First-principles data

| Compound | Space group | Functional | Remark | ΔHf [eV per atom] |
|---|---|---|---|---|
| orthorhombic AlZnHf2 | Pmmm | LDA | - | -0.29 |
| YZn2Ga2 | I4/mmm | MS-PBEl | doubtful: it includes the strain energy of another functional's geometry | -0.48 |
| trigonal In2PAs | P-3m1 | PBEsol | - | 0.02 |
| orthorhombic NiLi4N2 | Immm | PET-OMat-S (machine-learned potential) | not the ground state | -0.34 |
| HfZrTiSe6 | Cm | mBEEF | doubtful: it includes the strain energy of another functional's geometry | -1.31 |
| rhombohedral AgSb2Se4 | R-3m | rev-vdW-DF2 | - | -0.22 |
| trigonal Zn7CdO8 | P3m1 | PBEsol | - | -1.41 |
| cubic CdLiRb2F6 | Fm-3m | PET-MAD-S 1.6 (machine-learned potential) | - | -2.61 |